Calculated properties

We ran DD-PBE0 on HSE06 geometries on F on the O site in hexagonal La$_2$O$_3$ (charge 0, spin 1/2, on the O site with 6 La at a mean 2.73 Å, about C3v symmetry, nucleus: La with 7 O at 2.33 to 2.75 Å, 3.86 Å from the atom with the most spin, mean of 3 alike) (remark: hardly checked against measurements for such a metal; this charge is never the stable one; the defect's images may have set the spin's place; the orbital term is left out, and may be large; the isotropic part lacks core polarization) and found that its ¹³⁹La isotropic hyperfine coupling constant is 15.5 MHz and its b(¹³⁹La) (A∥ = a$_{iso}$ + 2b) is 0.32 MHz.